Q: What does r²SCAN+rVV10 give for C18H12CuN6S4 (P-1)?
A: The per-atom electron population of the occupied Cu(3d) states is 9.5, the barycentre of the filled part of the Cu 3d band referenced to the valence band edge E_v is -3.10 eV, the per-atom electron population of the occupied C(2p) states is 2.5, the barycentre of the filled part of the C 2p band referenced to the valence band edge E_v is -6.17 eV, the per-atom electron population of the occupied N(2p) states is 3.3 and the barycentre of the filled part of the N 2p band referenced to the valence band edge E_v is -5.23 eV.

Task: estimate the HSE06 result for NaCuF3 (P21/c, no. 14).
Answer: computed smallest direct gap 4.12 eV

Q: What does r2SCAN give for TiNbCu (P21/m, no. 11)?
A: The intraband plasma frequency is 3.47 eV, the root mean square (RMS) electron velocity on the Fermi surface is 3.11 ×10⁵ m/s, the figure of merit ρ_0λ is 14.1 ×10⁻¹⁶ Ω m², the minimum plasma frequency is 3.11 eV, the largest principal value of ω_p is 3.76 eV and the product of resistivity and electron mean free path along the most favourable axis is 12.6 ×10⁻¹⁶ Ω m².

Q: What does r²SCAN shifted to the HSE06 gap give for Ba5Pu2O12 (P-1, no. 2)?
A: The direct-transition absorption onset at α = 1 × 10⁴ cm⁻¹ is 3.42 eV, the computed absorption edge offset above E_g is 0.05 eV, the direct-transition absorption onset at α = 10 × 10⁴ cm⁻¹ is 3.53 eV, the direct optical absorption coefficient α at λ = 589 nm is 0.00 per μm and the theoretical maximum power conversion efficiency of a 0.5 μm thick solar cell from direct absorption is 1.5 %.

Task: estimate the r²SCAN shifted to the HSE06 gap result for KCoC4O4 (C2/c).
Answer: RI (long-wavelength limit) 1.77, ε_inf 3.14, n at 589 nm 1.83, birefringence in the long-wavelength limit 0.084, Δn at 589 nm 0.095 and reciprocal dispersive power 19

Task: estimate the r2SCAN result for Ho2Ni12P7 (P-6, no. 174).
Answer: atomic volume 12.1 Å³/atom

Task: estimate the r2SCAN result for HfAsSe (Immm, no. 71).
Answer: intraband plasma frequency 1.51 eV, root mean square (RMS) electron velocity on the Fermi surface 3.68 ×10⁵ m/s, figure of merit ρ_0λ 90.8 ×10⁻¹⁶ Ω m², minimum plasma frequency 0.88 eV, largest principal value of ω_p 2.30 eV and product of resistivity and electron mean free path along the most favourable axis 42.2 ×10⁻¹⁶ Ω m²

Task: estimate the r2SCAN result for K2ScPuO4 (P2/m).
Answer: density-of-states mass of conduction electrons 2.9 m_0, electron effective density of states (Nc) at 300 K 1.2e+20 per cm³, energy distance to the next-lowest conduction band with the same spin orientation 0.06 eV, hole effective mass 19 m_0, density of states effective mass of holes 12 m_0 and 300 K effective density of valence-band states N_V 1e+21 per cm³